crystal  symmetry  theory  remark  result
tetragonal RuGaMnO6  P42nm  r2SCAN+U  -  net magnetic moment μ 0.00 μB/atom
orthorhombic Rh2HfSc3  Pmc21  r2SCAN meta-GGA  -  interband part of Im ε(ω) at a photon energy of 0.5 eV 71; interband part of Im ε(ω) at a photon energy of 0.75 eV 46; interband part of Im ε(ω) at a photon energy of 1 eV 26; interband part of Im ε(ω) at a photon energy of 1.25 eV 21; interband part of Im ε(ω) at a photon energy of 1.5 eV 20; interband part of Im ε(ω) at a photon energy of 2 eV 17
triclinic C7H14ClN10O6Pr  P-1  HSE06 hybrid DFT  4f levels left out  calculated minimum vertical gap between the valence and conduction bands 5.34 eV
orthorhombic GdNdS3  Cmcm  r2SCAN shifted to the HSE06 gap  -  refractive index at 589 nm for light polarized along a 2.84; refractive index along the b axis at 589 nm 2.75; nc(589 nm) 2.71